TaNb2CN2 [Imm2], Hf_{Nb} center (site 2 of 2), under +1.5% of biaxial strain in the (001) plane (on the ordered crystal's own axes), 25% Hf; PBEsol; lattice parameter a: 3.148 Å; lattice constant b: 4.445 Å; c-axis length: 9.367 Å; doped-site bond distance d_avg, averaged over the 6 nearest neighbours: 2.229 Å; volume change per atom: 0.301 %
ordered Ge0.25Si0.75 [Cmcm], P_{Si} center (next to 1 Ge and 3 Si), 1 in 24; PBEsol; lattice parameter a: 7.745 Å; lattice constant b: 10.90 Å; c-axis length: 3.885 Å; doped-site bond distance d_avg, averaged over the 4 nearest neighbours: 2.359 Å; volume change per atom: -0.667 %